DFT (r2SCAN) predicts that neutral V_Ir (12-fold site) in Ir3HfY2 in P4/mmm, tetragonal (24-atom supercell) has a mean outward shift of the defect site's first shell of neighbours of -0.001 Å and a largest shift of a host atom of 0.045 Å.

B1WC predicts that FeLaSrBaO6 in F-43m, cubic (remark: not the ground state) has a net moment of 0.3 μB per atom.

DFT (r2SCAN) gives Sn4S7O in R3, rhombohedral (remark: doubtful) an extinction coefficient at 589 nm of 1.496.

BEEF-vdW predicts that a (100) slab of Ni2PtFe in I4/mmm, tetragonal (3.6 Å slab) has a net moment of 1.2 μB per atom.